1. NbSnSSe3 [P3m1, No. 156]: r2SCAN+rVV10 calculated band gap 0.00 eV
2. cubic cesium lead bromide: r2SCAN+D3(BJ) electron effective mass 0.22 m_e
3. InAl2P3 [I-4m2, No. 119], using the InAl2As3 cell parameters: DFT (PBEsol) bulk modulus 47 GPa
4. KAgBr2 [P-3m1, No. 164], -1.5% (0001) biaxial strain: HSE06@PBE calculated band gap 3.58 eV
5. SrCr3Bi4O12 [Im-3, No. 204]: PBE+U formation energy -1.80 eV/atom
6. AuCo2Sn [P-6m2, No. 187], ferromagnetic: DFT (PBEsol) volume 16.2 Å³/atom
7. InAl3P2As2 [R3m], -0.75% biaxial strain in the (0001) plane: PET-MAD-S 1.6 (machine-learned potential) volume 22.7 Å³/atom
8. MgCd2ZnTe4 [Cm, No. 8]: DFT (PBEsol) formation energy -0.48 eV/atom
9. CrFeZnGa [P4mm, No. 99]: DFT (PBE) formation energy 0.10 eV/atom
10. Sr2TiMnO6 [Fm-3m, No. 225], +2.4% (001) biaxial strain: DFT (PBE) largest spin moment on one atom 2.292 μB
11. WMoS2Se2, nanosheet: SCAN ionization potential 5.70 eV
12. demicheleite-(I) (bismuth sulfoiodide), -1.5% [010] uniaxial strain: PET-OMAD-S+D3(BJ) (machine-learned potential) energy relative to the unstrained cell 0.791 meV/atom, uniaxial stress, positive in tension -0.619 GPa
13. Zr3Si3P8 [P-6, No. 174], pressurized to 20 GPa: DFT (PBEsol) density 4.928 g/cm³, mean distance to the nearest neighbour 2.285 Å, shortest distance from P to its first shell of neighbours 2.073 Å, longest distance from P to its first shell of neighbours 3.217 Å, change in volume -22.09 %
14. MnFe4Ni11 [Cm], +2.4% biaxial strain in the (010) plane: AM05 magnetic moment 1.32 μB/atom
15. KZn2Al2 [I4/mmm]: PET-OMat-S (machine-learned potential) (remark: doubtful: it relaxed to a cell whose proportions differ from the given one's by over 8%) shear modulus (Hill average) 8.85 GPa, Young's modulus (Hill average) 24.48 GPa, elastic constant C11 65.39 GPa, elastic constant C12 4.59 GPa, elastic constant C13 28.96 GPa, elastic constant C33 61.22 GPa
16. La2In [P63/mmc, No. 194], +3% (0001) biaxial strain: DFT (PBEsol) calculated band gap 0.00 eV